Simulation summary

Formula, Space group, Method, E_form [eV per atom]
CsNaB2Cl8, "P-3, trigonal", r2SCAN+rVV10, -1.6